Simulation summary

bare Pd(111) surface, C atom (bonded to H and 2 C, and to Pd of the surface) of intact adsorbed acetylacetone (enol), coverage 0.95 per nm² | r2SCAN on r2SCAN+rVV10 geometries | net Bader charge of the carbon atom in the ground state: -0.09 e | final-state Bader charge of C, including the core-hole charge: -1.17 e | ΔN_Bader of the adsorbate (core-hole state minus ground state, overestimates charge transfer): 0.78
4H-SiC (space group #186), P_Si-As_Si pair, 4H polytype, charge 0, on the Si site with 4 C at 1.88 to 1.89 Å and the Si site with 4 C at 1.89 to 1.90 Å, atom: C with 1 P at 1.67 Å and 2 Si at 1.83 Å, 1.7 Å from the defect | r2SCAN | net Bader charge on C in the ground state: -2.38 e | change in C Bader charge relative to the perfect crystal: 0.35 e
Ir(111) slab with a p(2×2) array of O adatoms in threefold fcc positions (¼ monolayer), C atom (in C7H9; bonded to H and 2 C; C-C 1.39 to 1.40 Å) of the adsorbed product of the step Ru(EtCp)2 → Ru(EtCp)* + EtCp*, coverage 0.98 per nm² | r2SCAN on r2SCAN+rVV10 geometries (remark: the product may have lower forms) | net Bader charge of the carbon atom in the ground state: 0.08 e | final-state Bader charge of C, including the core-hole charge: -1.25 e | ΔN_Bader of the adsorbate (core-hole state minus ground state, overestimates charge transfer): 0.84
hydroxylated bixbyite In2O3(111), with 3.4 bridging OH per nm², C atom (in C2H3O2; bonded to 2 O and C) of reacted acetic acid (split into C2H3O2 (on In) and H (on O)), coverage 0.56 per nm² | r2SCAN on r2SCAN+rVV10 geometries (remark: other products may be lower) | net Bader charge of the carbon atom in the ground state: 1.67 e
hydroxylated β-Ga₂O₃(010) surface with 5.8 terminal and 5.8 bridging OH groups per nm², C atom (bonded to 3 H and O) of intact adsorbed MeOH, coverage 0.73 per nm² | r2SCAN on r2SCAN+rVV10 geometries | net Bader charge of the carbon atom in the ground state: 0.45 e | final-state Bader charge of C, including the core-hole charge: -0.61 e | ΔN_Bader of the adsorbate (core-hole state minus ground state, overestimates charge transfer): 0.13
bare W(110) surface, C atom (in C2H5N; bonded to 2 H and N, and to 2 W of the surface) of the adsorbed product of the step NMe2* → MeN=CH2* + H* (earlier: NMe2 is adsorbed alone), coverage 0.88 per nm² | r2SCAN on r2SCAN+rVV10 geometries (remark: the product may have lower forms) | net Bader charge of the carbon atom in the ground state: -0.19 e | final-state Bader charge of C, including the core-hole charge: -0.91 e | ΔN_Bader of the adsorbate (core-hole state minus ground state, overestimates charge transfer): 0.68
GaN(101̄0) (clean surface), C atom (in C5HF6O2; bonded to 3 F and C; C-F 1.31 to 1.47 Å, C-C 1.50 Å) of reacted hexafluoroacetylacetone (enol) (split into C5HF6O2 (on Ga and N) and H (on N)), coverage 1.01 per nm² | r2SCAN on r2SCAN+rVV10 geometries (remark: other products may be lower; less sure, as electrons probably drifted into a level that the hole pulls down) | final-state Bader charge of C, including the core-hole charge: 0.80 e | ΔN_Bader of the adsorbate (core-hole state minus ground state, overestimates charge transfer): 0.24
pristine am-HfO₂ surface, C atom (bonded to 3 H and O) of intact adsorbed MeOH, coverage 0.84 per nm² | r2SCAN on r2SCAN+rVV10 geometries (remark: one small patch, and a learned potential made the glass; at best metastable, as a reacted form is lower) | net Bader charge of the carbon atom in the ground state: 0.41 e | final-state Bader charge of C, including the core-hole charge: -0.60 e | ΔN_Bader of the adsorbate (core-hole state minus ground state, overestimates charge transfer): 0.15